DFT results

py-sc-fermi, on r2SCAN's energies with HSE06's band edges gives tetragonal ordered PbZr0.5Ti0.5O3 [P4mm] a Fermi energy E_F above the valence band maximum at 300 K of 0.88 eV, a base-10 logarithm of the hole carrier concentration per cubic centimeter at 300 K of 4.7 and a log10 of the dissolved acceptor concentration in cm⁻³ of 19.8.